First-principles data

crystal & system & method & remark & result \\
\hline
O at an interstitial site in amorphous In-Ga oxide (In:Ga = 1:2 at. ratio) & site whose q = 0 relaxed structure is a peroxide, Ga–O distances 1.91 and 1.94 Å to one O and 1.99 and 2.03 Å to its partner, n-type limit with E$_F$ at the CBM, ½O$_2$ reservoir & DD-PBE0 & a learned potential made the glass; not checked against measurements, and a related check on crystals missed; one site in one model; includes a lasting rearrangement of the glass & ΔE$_f$ (charge -2) -2.06 eV \\
near-interface V_Ga at Al$_2$SiO$_5$/GaN(0001) & 1.5 Å into the GaN from interface 2, the N face, (000-1), of GaN against Al2SiO5, at a site bonded to 4 N, Fermi level at the VBM of GaN, against α-Ga & HSE06 & one site in one model; not converged with the cell's size; a hybrid's energy for a metal is a doubtful reference; not checked against measurements & ΔE$_f$, charge state -3 13.60 eV \\
Al(dmap)(CH3) adsorbed on Al/Ni-terminated NiAl(110) precovered with 3.2 Al(CH3) per nm² & 0.94 nm² cell, dmap: 1-dimethylamino-2-propoxide & RPBE//rev-vdW-DF2 & the same calculation in rev-vdW-DF2 missed its lab check on clean surfaces & formation energy relative to Al(s), CH$_4$(g), H$_2$O(g), NH$_3$(g) and H$_2$(g) 5.49 eV; change in adsorbate binding energy from the clean surface (positive = weakened, negative = strengthened) 0.85 eV \\
H adatom on the Ru(10$\bar{1}$5) surface with an initial B areal density of 23.6 nm⁻² & supercell area of 1.35 nm² & RPBE//rev-vdW-DF2 & the same calculation in rev-vdW-DF2 missed its lab check on clean surfaces; the search may have missed a lower arrangement of the layer & reaction energy of formation from gaseous H$_2$ -0.68 eV; change in adsorbate binding energy from the clean surface (positive = weakened, negative = strengthened) -0.15 eV \\
interstitial carbon near the interface between amorphous HfO$_2$ and the underlying amorphous InGaZn$_4$O$_7$ & 0.4 Å into the amorphous HfO2 from interface 2, bonded to 3 O at charge +4, bonded to 2 O + 1 Zn at charge +2, Fermi level at the VBM of amorphous InGaZn4O7, against graphite & HISS & one site in one model; not converged with the cell's size; its depth differs with its charge; not checked against measurements & ΔE$_f$, charge state +4 -11.45 eV \\
adsorbed Rh(c-CCHCHCHCH)(CO)$_2$ on Rh(100) & - & optB88-vdW//rev-vdW-DF2 & the same calculation in rev-vdW-DF2 missed its lab check; an adsorbate's ring lies on the surface, and has nearly left its metal & formation energy relative to Rh(s), CH$_4$(g), H$_2$O(g) and H$_2$(g) 5.91 eV \\
V_P near the interface of an Al$_2$O$_3$ layer on the In-terminated InP(001) surface & 1.9 Å into the InP from interface 2, the lower cation-terminated (001) face of InP against Al2O3, at a site bonded to 4 In, Fermi level at the VBM of InP, against black P & HISS & one site in one model; includes a wider rearrangement of the stack; not checked against measurements & ΔE$_f$, charge state 0 2.31 eV \\
F at an interstitial site in amorphous Ga-Zn oxide (Ga:Zn = 1:2 at. ratio) & site where it relaxes to a fluoride ion in the -1 charge state, d(F–Zn) = 2.04, 2.11, 2.14 Å, E$_F$ = E$_C$, μ_F = ½E(F$_2$) & DD-PBE0 & a learned potential made the glass; not checked against measurements; one site in one model & ΔE$_f$ (charge -1) -4.14 eV \\
SiHCl2 adsorbed on Ru/Si-terminated CsCl-type RuSi(110) precovered with 7.2 Cl per nm² & 0.97 nm² cell & rev-vdW-DF2 & this method missed its lab check on clean surfaces; the layer rearranges into a higher form than its reference, and a lower one may exist; an adsorbed state may be short-lived & ΔE$_{form}$ with HCl, SiH$_4$ and H$_2$ gases as the energy reference -2.12 eV; change in adsorbate binding energy from the clean surface (positive = weakened, negative = strengthened) 0.99 eV \\
Hf(CH3OH)(MeCp)2(NH) adsorbed on Hf/N-terminated HfN(100) & - & rev-vdW-DF2 & this method missed its lab check; a pose with a barely broken bond is lower; some starts fell apart, so it may be short-lived & formation energy relative to Hf(s), CH$_4$(g), H$_2$O(g), NH$_3$(g) and H$_2$(g) 9.31 eV \\
interstitial O near the interface of Al2O3 on cation-terminated In0.5Ga0.5As(001) & 9.0 Å into the In0.5Ga0.5As from interface 2, the lower cation-terminated (001) face of In0.5Ga0.5As against Al2O3, bonded to 1 As + 1 Ga at charge 0, bonded to 2 Ga + 2 In at charge -2, Fermi level at the VBM of In0.5Ga0.5As, against O2 molecules & r²SCAN & one site in one model; not checked against measurements & ΔE$_f$, charge state 0 -1.22 eV \\
CH2NCH adsorbed on Pt(111) & - & RPBE//rev-vdW-DF2 & the same calculation in rev-vdW-DF2 missed its lab check & ΔE$_{form}$ with CH$_4$, NH$_3$ and H$_2$ gases as the energy reference 3.50 eV \\
an O vacancy near the interface of amorphous La2O3 on amorphous SiO2 & 5.8 Å into the amorphous La2O3 from interface 2, at a site bonded to 3 La, Fermi level at the VBM of amorphous La2O3, against O2 molecules & HSE06 & one site in one model; a lower structure may be missing; not checked against measurements & ΔE$_f$, charge state +2 -2.28 eV \\
H at an interstitial site in amorphous In-Sn oxide (In:Sn = 5:1 at. ratio) & mean over 6 sites with 1 In + 1 Sn around the site, Fermi level at the conduction band minimum, against ½H2 & HSE06 & a learned potential made the glass; not checked against measurements & formation energy E$_f$ of the -1 charge state (-1 state restricted to the hydride) 1.65 eV \\
missing oxygen atom in amorphous In-Ga-Mg oxide with In, Ga and Mg in the atomic ratio 1:1:1 & mean over 4 sites with 1 In + 1 Ga + 1 Mg around the O site, Fermi level at the conduction band minimum, against ½O2 & HSE06 & a learned potential made the glass; not checked against measurements; at some sites another trap is over 1 eV lower & ΔE$_f$ (charge 0) 3.84 eV \\
chemisorbed H atom on acac-modified Ir(211) (ligand density 1.6 nm⁻²) & 1.82 nm² cell, acac: acetylacetonate & r2SCAN+rVV10//rev-vdW-DF2 & the same calculation in rev-vdW-DF2 missed its lab check on clean surfaces; the layer has a lower arrangement that the search missed; the search may have missed a lower arrangement of the layer & reaction energy of formation from gaseous H$_2$ -0.88 eV \\
interstitial O near the interface of HfO2/SiO2 on Si(110) & 0.4 Å into the Si from interface 1, the upper (110) face of Si against SiO2, bonded to 2 Si at charge 0, Fermi level at the VBM of Si, against O2 molecules & HISS & one site in one model; not checked against measurements & ΔE$_f$, charge state 0 -4.00 eV \\
atomic Si adsorbed on Si-terminated NiSi2(111) precovered with 15.6 Si per nm² & supercell area of 1.15 nm² & r2SCAN+rVV10//rev-vdW-DF2 & the same calculation in rev-vdW-DF2 missed its lab check on clean surfaces; the surface itself rearranges & reaction energy of formation from gaseous SiH$_4$ and gaseous H$_2$ 1.08 eV; change in adsorbate binding energy from the clean surface (positive = weakened, negative = strengthened) 1.07 eV \\
interstitial fluorine in amorphous In$_2$O$_3$ & at a site where it rests at charge -1 as a fluoride ion, with F bonded to In at 2.20 Å, In at 2.27 Å, In at 2.45 Å, In at 2.48 Å, Fermi level at the conduction band minimum, against ½F2 & DD-PBE0 & a learned potential made the glass; not checked against measurements; one site in one model & ΔE$_f$ (charge -1) -2.65 eV \\
SiH$_2$Cl adsorbate on the Si termination of NbSi$_2$(10$\bar{1}$2) with an existing CH$_3$O adlayer (7.8 CH$_3$O nm⁻²) & supercell area of 1.53 nm² & rev-vdW-DF2 & this method missed its lab check on clean surfaces; the surface itself rearranges & ΔE$_{form}$ with SiH$_4$, HCl and H$_2$ gases as the energy reference -0.86 eV; change in adsorbate binding energy from the clean surface (positive = weakened, negative = strengthened) 0.93 eV \\
RhCl adsorbed on (110)-oriented, Al/Rh-terminated RhAl after prior adsorption of 4.9 I atoms per nm² & supercell area of 1.01 nm² & optB88-vdW//rev-vdW-DF2 & the same calculation in rev-vdW-DF2 missed its lab check on clean surfaces & E$_{form}$ (ref. Rh(s), HCl(g), H$_2$(g)) -0.54 eV; change in adsorbate binding energy from the clean surface (positive = weakened, negative = strengthened) -0.26 eV \\
O_i near the o-Hf$_{0.5}$Zr$_{0.5}$O$_2$(100)/a-Al$_2$O$_3$ interface & 0.6 Å into the orthorhombic Hf0.5Zr0.5O2 from interface 1, bonded to 1 Hf + 1 O + 1 Zr at charge 0, bonded to 2 Al + 1 Hf + 1 Zr at charge -2, Fermi level at the VBM of orthorhombic Hf0.5Zr0.5O2, against O2 molecules & HSE06 & one site in one model; the defect moves or rebonds away from this site; its depth differs with its charge; not checked against measurements & ΔE$_f$, charge state -2 6.16 eV \\
AlCl4 adsorbed on Al-terminated D023-ZrAl3(110) & - & optB88-vdW//rev-vdW-DF2 & the same calculation in rev-vdW-DF2 missed its lab check & E$_{form}$ (ref. Al(s), HCl(g), H$_2$(g)) -6.94 eV \\
a C vacancy near the interface of nitrided SiO2 on the polar faces of 4H-SiC & 0.8 Å into the 4H-SiC from interface 2, the C face, (000-1), of 4H-SiC against nitrided SiO2, at a site bonded to 1 O + 3 Si, Fermi level at the VBM of 4H-SiC, against graphite & HSE06 & one site in one model; the defect moves or rebonds away from this site; not checked against measurements & ΔE$_f$, charge state +2 -1.18 eV \\